Calculated properties

At the DFT (r2SCAN) level, a substitutional Ru impurity at the Ga site (Ru<sub>Ga</sub>) in Ga<sub>7</sub>AlAs<sub>8</sub> (space group No. 216) (an ordered alloy, on the 4a site with 4 As neighbours at a mean 2.46 Å) shows a Ru–As nearest-neighbour bond length for charge +1 of 2.38 Å, an off-centre displacement of the Ru atom at charge +1 of 0.05 Å, a Ru–As nearest-neighbour bond length for charge 0 of 2.38 Å, an off-centre displacement of the Ru atom at charge 0 of 0.03 Å, a Ru–As nearest-neighbour bond length for charge -1 of 2.36 Å and an off-centre displacement of the Ru atom at charge -1 of 0.15 Å. At the r2SCAN+rVV10//rev-vdW-DF2 level, Al(CH3CH(CH2)CH3)Cl adsorbed on Al/Cu-terminated θ-CuAl2(101) (remark: the same calculation in rev-vdW-DF2 missed its lab check) shows an E<sub>form</sub> using solid Al and CH<sub>4</sub>, HCl and H<sub>2</sub> gases as references of 0.62 eV. According to DFT-LDA, wurtzite ZnO with Ca on 50% of the cation sites (stress-free, one quasi-random Zn24Ca24O48 cell) (remark: not checked against measurements) has a stiffened longitudinal acoustic velocity along c of 5.92 km s⁻¹. According to r2SCAN+rVV10, the band of the torsion of CH3 bonded to C (mixed with the rock of CH3 bonded to C; one mode per cell) at the reacting site after the step Ru(dmbd)(CO)3 → Ru(dmbd)(CO)2* + CO* (dmbd = 2,3-dimethylbutadiene) on bare Al(111) (1.1 nm² cell) (remark: the product may have lower forms) has a band composition (share of the assigned motion) of 59 %. According to DFT (r2SCAN), a pair made of a substitutional W impurity at the Hf site and a substitutional Mg impurity at the Hf site (W<sub>Hf</sub>–Mg<sub>Hf</sub>) in monoclinic hafnium(IV) oxide (charge 0, atom: Mg with 7 O at 2.04 to 2.38 Å, part of the defect) has a ground-state partial charge on magnesium from Bader analysis of 1.71 e. According to r2SCAN ΔSCF on r2SCAN+rVV10 geometries, a Si atom (bonded to 3 H and Cl, and to N of the surface) of intact adsorbed SiH3Cl on clean (100) surface of TiN (coverage 0.86 per nm²) (remark: its lab check passed, but had no case like this; at best metastable, as a reacted form is lower) has a Si 2p3/2 core-level binding energy relative to E<sub>F</sub> (calibrated against one experimental peak) of 102.06 eV. According to r2SCAN+rVV10, H<sub>2</sub>O<sub>2</sub> adsorbed on Si(110)-(1×1)-H with monolayer H termination of the top Si atoms (coverage 0.80 per nm², intact) (remark: at best metastable, as a reacted form is lower in r2SCAN+rVV10) has an E<sub>def</sub>,surf of 0.01 eV, an energy cost of distorting the adsorbate from its free geometry to its adsorbed geometry of 0.01 eV, an interaction term of the adsorption energy, with adsorbate and surface in their deformed geometries of -0.25 eV, a nonlocal correlation contribution to the adsorption energy (dispersion) of -0.10 eV, an adsorption-induced change in zero-point energy of 0.03 eV and a highest harmonic wavenumber of the adsorbate of 3678 cm-1. According to PBEsol on HSE06 geometries, a pair made of a substitutional W impurity at the In site and a substitutional N impurity at the O site (W<sub>In</sub>–N<sub>O</sub>) in InGaZnO<sub>4</sub> (indium gallium zinc oxide) (space group No. 10) (Ga and Zn ordered in rows, charge +1, spin 1/2, on the In site with 6 O at a mean 2.19 Å and the O site with 1 Ga and 3 In at a mean 2.15 Å, about Cs symmetry, nucleus: In with 6 O at 2.15 to 2.23 Å, 3.32 Å from the atom with the most spin, mean of 2 alike) (remark: sensitive to the k-mesh; the isotropic part lacks core polarization) has a ¹¹⁵In isotropic hyperfine constant of 919 MHz and a ¹¹⁵In dipolar hyperfine coupling T (A∥ = A<sub>iso</sub> + 2T) of 6.83 MHz. At the hybrid DFT (HSE06) level, Sc on Hf's site next to interstitial H in HfZrO4 (space group Pc) (polar orthorhombic phase, Hf and Zr in alternate (001) planes, charge +1, spin 1/2, about C1 symmetry, nucleus: O with 1 Sc at 2.15 Å, 1 Hf at 2.26 Å and 1 Zr at 2.28 Å, with the most spin) shows a ¹⁷O A<sub>iso</sub> of -46.8 MHz, a ¹⁷O anisotropic HFCC A<sub>aniso</sub> (A∥ = A<sub>iso</sub> + 2A_aniso) of -122 MHz, a ¹⁷O quadrupolar coupling constant C<sub>Q</sub> of -13.8 MHz, an asymmetry of the EFG tensor of 0.03, a ∫(ρ↑ − ρ↓) dV over the atom's Voronoi cell of 0.815 electrons and a site-projected net spin of s character (PAW sphere) of 0.012 electrons. At the r2SCAN+rVV10 level, single-layer α-In<sub>2</sub>Se<sub>3</sub>-structured Ga<sub>2</sub>SSe<sub>2</sub> with atomic planes Se/Ga/S/Ga/Se from the bottom up (relaxed from a polar start, fourfold metal below and sixfold above) shows an a-axis lattice constant of 3.731 Å. At the hybrid DFT (HSE06) level, a regular Ge-Ge bond with added H and OH near the interface of GeO2 on Ge(001) (1.1 Å into the Ge from interface 1) (remark: one site in one model) shows a net spin moment of the cell at charge 0 of 0.00 μB. At the r2SCAN+rVV10 level, clean 4H-SiC(11-20) after uptake of 11.2 HF/nm² (1.07 nm² cell) (remark: a rebuilt layer, which a real surface needn't reach) shows a Q<sub>Bader</sub> (mean) of added F bound to 1 Si of -0.87 e and a d_F-Si (avg.), added F bound to 1 Si of 1.595 Å. At the optB88-vdW on rev-vdW-DF2 geometries level, an ordered monolayer of the thiol C4H10S (R-SH → RS* + ½ H2, R = butyl) on uncoated θ-TaN(0001) whose outermost layer is Ta (remark: this kind of calculation missed its lab check) shows a molecular areal density of lowest energy per molecule (candidates 3.84, 4.48 and 5.38) of 4.48 molecules/nm². At the DFT (r2SCAN) level, Bi on Y's site in cubic Y2O3 (space group Ia-3) (charge +2, on the Y site with 6 O at 2.28 Å) (remark: such values missed their lab check) shows an initial-state chemical shift of the O 1s binding energy with respect to the defect-free host, averaged over 6 atoms located 2.1 Å from the center of the defect of 1.55 eV. According to DFT (r2SCAN), an In atom (with a share of the trapped electrons; neighbours O at 2.09, 2.09, 2.10 and 2.20 Å; nearest metal In at 2.79 Å; 5.31 Å from the defect) at interstitial H (charge -1; as a hydroxyl; nearest metals Zn at 2.3 Å, Zn at 2.4 Å, In at 2.8 Å, Zn at 3.0 Å and In at 3.0 Å) in non-crystalline In-Zn oxide of metal composition In:Zn = 1:2 (remark: not checked against measurements; a learned potential made the glass; it may ionize in a larger cell; metals trap two of the electrons, and in HSE06 such forms are almost never as stable as charge +1; without the cell's charged background, about 0.2 eV higher per unit of positive charge; with the core hole its sign may differ) has an initial-state In 1s binding energy relative to the average for indium in the defect-free film of 0.24 eV and an In 1s BE shift (initial state only, same atom, defective minus pristine) of 0.06 eV. At the binary-encounter-Bethe (BEB) theory on G0W0 levels//ωB97X-D3(BJ) level, gaseous MoCpCl(CO)2 (name: dicarbonylchloro(cyclopentadienyl)molybdenum) (remark: not checked against measurements; a ground state's spin is unsure) shows a total electron impact ionisation cross-section at 8 eV of 0.117 Å², a total electron impact ionisation cross-section at 10 eV of 0.794 Å², a total electron impact ionisation cross-section at 12 eV of 2.12 Å², a total electron impact ionisation cross-section at 15 eV of 4.86 Å², a total electron impact ionisation cross-section at 20 eV of 10.5 Å² and a total electron impact ionisation cross-section at 30 eV of 18.7 Å².